Simulation summary

interstitial hydrogen close to the interface of o-Hf<sub>0.5</sub>Zr<sub>0.5</sub>O<sub>2</sub>(100) with amorphous Al<sub>2</sub>O<sub>3</sub>, 0.2 Å into the orthorhombic Hf0.5Zr0.5O2 from interface 2, bonded to 1 O at charge +1, bonded to 1 Al at charge -1 by HISS (remark: one site in one model; a metastable level in HSE06; the H stays a proton, with its electrons on the stack's own atoms; its depth differs with its charge; the same calculation in HSE06 missed its lab check) -> transition level above valence band of orthorhombic Hf0.5Zr0.5O2 (0/-1) 3.17 eV